PBE predicts that ScBi [Fm-3m] (on the lattice of ScSb) has a density of states N(E) averaged over approximately E_F ± 0.2 eV of 0.193 states/eV per atom, a Fermi velocity averaged over the Fermi surface of 6.598 10⁵ m/s, a Hill shear modulus of 36.38 GPa, an E_VRH of 94.72 GPa, a c11 of 184.3 GPa and a c12 of 27.22 GPa. PBEsol predicts that trigonal TaTiC [P3m1, trigonal] (at the lattice parameters of TaVC) has a density of states N(E) averaged over approximately E_F ± 0.2 eV of 0.819 states/eV per atom, a Fermi velocity averaged over the Fermi surface of 3.130 10⁵ m/s, a polarization-averaged intraband plasma energy of 4.694 eV, an in-plane Drude plasma frequency of 4.794 eV, an intraband plasma energy for polarisation parallel to the c axis of 4.486 eV and an orientationally averaged ρλ figure of merit of 8.021 10⁻¹⁶ Ω m².